Computed values

| formula | method | remark | result |
|---|---|---|---|
| AlB2-type YSi2(10-11)/NaRhO2(0001) | r2SCAN+rVV10 | this method failed a lab check: work of separation | work per unit area to separate the interface into two free surfaces 0.750 J/m² |
| Ba2ZnSb2(110)/InSe(0001) (P-6m2) | r2SCAN+rVV10 | - | work per unit area to separate the interface into two free surfaces 0.341 J/m²; shortest film–substrate distance 3.30 Å; interface dipole barrier -1.68 eV |
| ZrMo2(100)/Co2Al9(001) | r2SCAN+rVV10 | - | work per unit area to separate the interface into two free surfaces 4.25 J/m²; shortest film–substrate distance 2.54 Å; contact potential difference -0.318 eV |
| tetragonal HfO2(001)/AlGaAs2(001) [zincblende (100)] | r2SCAN+rVV10 | - | work per unit area to separate the interface into two free surfaces 0.518 J/m²; shortest film–substrate distance 1.96 Å; interface dipole barrier -0.520 eV |
| Fd-3m Ge(100) on Fm-3m MgS(100) | r2SCAN+rVV10 | - | work per unit area to separate the interface into two free surfaces 0.520 J/m²; shortest film–substrate distance 2.51 Å; interface dipole barrier 1.32 eV |
| Cs2PtC2(10-10)/Mg2NF(101) | r2SCAN+rVV10 | - | work per unit area to separate the interface into two free surfaces 0.290 J/m²; shortest film–substrate distance 2.89 Å; interface dipole barrier -1.39 eV |
| Al(110)/SrTe(100), fit 2 | r2SCAN+rVV10 | this method failed a lab check: work of separation | work per unit area to separate the interface into two free surfaces 0.527 J/m² |
| K3Sb(10-10)/CuGaSe2(101) | r2SCAN+rVV10 | - | work per unit area to separate the interface into two free surfaces 0.677 J/m²; shortest film–substrate distance 2.60 Å; interface dipole barrier -2.06 eV |
| PrScO3(001)/Ge(110), fit 2 | r2SCAN+rVV10 | - | work per unit area to separate the interface into two free surfaces 1.45 J/m²; shortest film–substrate distance 1.92 Å; interface dipole barrier -1.71 eV |
| Ni(110)/PtGe2(110) | r2SCAN+rVV10 | - | work per unit area to separate the interface into two free surfaces 3.33 J/m²; shortest film–substrate distance 2.28 Å; contact potential difference -0.144 eV |
| Sn(110)/NdHg(110), fit 2 | r2SCAN+rVV10 | - | work per unit area to separate the interface into two free surfaces 1.75 J/m²; shortest film–substrate distance 2.79 Å; contact potential difference 1.12 eV |
| SrN6(001)/Mg2SiO4(101) | r2SCAN+rVV10 | - | work per unit area to separate the interface into two free surfaces 1.18 J/m²; shortest film–substrate distance 2.18 Å; interface dipole barrier 1.53 eV |
| P6222 NbGe2(10-11) on P42/nmc ZrO2(001) | r2SCAN+rVV10 | this method failed a lab check: work of separation | work per unit area to separate the interface into two free surfaces 1.17 J/m² |
| NdRhO3(001)/Ge(110) | r2SCAN+rVV10 | - | work per unit area to separate the interface into two free surfaces 2.06 J/m²; shortest film–substrate distance 1.83 Å; interface dipole barrier -0.575 eV |
| Ti2GaN(0001)/Mg(0001) | r2SCAN+rVV10 | - | work per unit area to separate the interface into two free surfaces 2.64 J/m²; shortest film–substrate distance 2.78 Å; contact potential difference 1.01 eV |
| P63/mmc Ti2InN(0001) on P4/mmm FePt(101) | r2SCAN+rVV10 | - | work per unit area to separate the interface into two free surfaces 4.89 J/m²; shortest film–substrate distance 2.46 Å; contact potential difference 0.101 eV |
| Nb(110)/PrHg(110), fit 2 | r2SCAN+rVV10 | - | work per unit area to separate the interface into two free surfaces 2.62 J/m²; shortest film–substrate distance 2.81 Å; contact potential difference 1.36 eV |
| I4/mmm TiAl3(112) on P4/mbm Hf3Ge2(110) | r2SCAN+rVV10 | - | work per unit area to separate the interface into two free surfaces 3.29 J/m²; shortest film–substrate distance 2.43 Å; contact potential difference -0.193 eV |
| TiGa3(112)/Nb(110), fit 3 | r2SCAN+rVV10 | - | work per unit area to separate the interface into two free surfaces 3.70 J/m²; shortest film–substrate distance 2.58 Å; contact potential difference -0.632 eV |
| HfSe3(101)/LaNbO4(010) | r2SCAN+rVV10 | - | work per unit area to separate the interface into two free surfaces 0.472 J/m²; shortest film–substrate distance 2.27 Å; interface dipole barrier 0.943 eV |
| K3OI(100)/CaS(100) | r2SCAN+rVV10 | - | work per unit area to separate the interface into two free surfaces 0.673 J/m²; shortest film–substrate distance 2.20 Å; interface dipole barrier -1.75 eV |
| I4/mmm Rb2HgO2(001) on Fm-3m CaS(100), fit 2 | r2SCAN+rVV10 | - | work per unit area to separate the interface into two free surfaces 0.274 J/m²; shortest film–substrate distance 2.25 Å; interface dipole barrier -1.54 eV |
| SrPd5(0001)/cubic ZnS(110) | r2SCAN+rVV10 | this method failed a lab check: work of separation | work per unit area to separate the interface into two free surfaces 1.53 J/m² |
| ScSe(100)/IrGe(001) | r2SCAN+rVV10 | - | work per unit area to separate the interface into two free surfaces 2.02 J/m²; shortest film–substrate distance 2.74 Å; contact potential difference -1.73 eV |